Calculated properties

Q: What does r²SCAN give for C impurity atom in an interstitial site of the asymmetric 33.6° Σ33 (-2 -13 5)/(-3 -3 2) GB in bcc Mo (MLIP stability rank 56/76 (rank 1 most stable), solute coverage 0.72 atoms/nm²) (remark: not checked against measurements)?
A: The solute segregation energy with respect to the most stable solute site in bulk Mo (negative for attraction) is -0.39 eV.